DFT results

Q: What does r2SCAN+rVV10 give for Mg4MnTe4Se (I-4)?
A: The K/μ is 3.07, the longitudinal sound velocity v_L is 3.90 km s⁻¹, the transverse wave speed c_T is 1.86 km s⁻¹, the average speed of sound is 2.09 km s⁻¹, the T_D is 197 K and the minimum phonon thermal conductivity is 0.43 W m-1 K-1.

Q: What does r²SCAN give for Ca4AuIn3 (P4/mmm)?
A: The spectral reflectance R(λ) at 450 nm is 52 %, the spectral reflectance R(λ) at 550 nm is 56 %, the spectral reflectance R(λ) at 633 nm is 66 % and the spectral reflectance R(λ) at 650 nm is 68 %.

Q: What does r2SCAN+rVV10 give for LiLuP2S6 (C2/c)?
A: The main component V_zz of the EFG tensor at Li is 0.006 ×10²¹ V/m², the EFG asymmetry parameter η at the Li site is 0.70, the absolute value of eQV_zz/h at the lithium nucleus is 0.0059 MHz, the highest Li NQR frequency is 0.0032 MHz, the main component V_zz of the EFG tensor at Lu is 7.35 ×10²¹ V/m² and the EFG asymmetry parameter η at the Lu site is 0.60.

Task: estimate the HSE result for Ba4PbS5 (I4).
Answer: calculated E_g^dir 3.31 eV, calculated E_g^SOC 3.00 eV and calculated min. direct gap (incl. SOC) 3.00 eV

Task: estimate the r2SCAN+rVV10 result for RbOsHBr6 (P1).
Answer: hole effective mass at 5 degrees from the direction perpendicular to the bc plane 3.3 m0, hole mass m_h at 14° off the b-axis 4.4 m0 and hole effective mass m_h* at 12° from [001] 18 m0

Task: estimate the r²SCAN result for NiPd14Au (Amm2).
Answer: Ni 3d partial density of states at the Fermi level per eV per Ni atom 0.99, Pd 4d partial density of states at the Fermi level per eV per Pd atom 1.05 and Au 5d partial density of states at the Fermi level per eV per Au atom 0.30

Q: What does r2SCAN+rVV10 give for C8H8HoNO9 (P-1)?
A: The main component V_zz of the EFG tensor at N is 1.92 ×10²¹ V/m², the EFG asymmetry parameter η at the N site is 0.84, the absolute value of eQV_zz/h at the nitrogen nucleus is 0.949 MHz and the highest N NQR frequency is 0.911 MHz.

Q: What does r²SCAN give for orthorhombic MgGeN2 (Pna21)?
A: The average atomic basin volume of magnesium from Bader analysis is 5.2 Å3, the average atomic basin volume of germanium from Bader analysis is 8.8 Å3 and the average atomic basin volume of nitrogen from Bader analysis is 16.4 Å3.

Q: What does r²SCAN give for La6MgIn5 (Cmmm)?
A: The electron occupation of the 5d subshell per lanthanum atom is 2.2, the centroid of the occupied La 5d PDOS (E_F = 0) is -1.58 eV, the electron occupation of the 4f subshell per lanthanum atom is 0.1, the centroid of the occupied La 4f PDOS (E_F = 0) is -0.88 eV, the electron occupation of the 5s subshell per indium atom is 1.2 and the centroid of the occupied In 5s PDOS (E_F = 0) is -5.30 eV.

Task: estimate the r²SCAN result for La2MnIr4Ge3 (P-4m2).
Answer: shortest Ir–Ge bond length 2.50 Å, shortest Mn–Ir bond length 2.53 Å and shortest La–Ir bond length 3.23 Å

Task: estimate the r2SCAN+U result for Li4NiPdO6 (C2).
Answer: electron effective mass m_n* (density of states) 3.0 m0, N_c at 300 K 1.3e+20 per cm³, E_CB2 − E_CB1 0.19 eV, effective mass of holes 3.9 m0, hole DOS effective mass 3.9 m0 and effective density of states for holes at T = 300 K 1.9e+20 per cm³

Q: What does r²SCAN give for the 119Sn Mössbauer spectrum of SnVO4 (Cmmm)?
A: The tin isomer shift referenced to SnO2 or CaSnO3 is 0.13 mm/s, the quadrupole splitting ΔE_Q of Sn is -0.50 mm/s, the main component V_zz of the EFG tensor at Sn is 5.61 ×10²¹ V/m² and the EFG asymmetry parameter η at the Sn site is 0.65.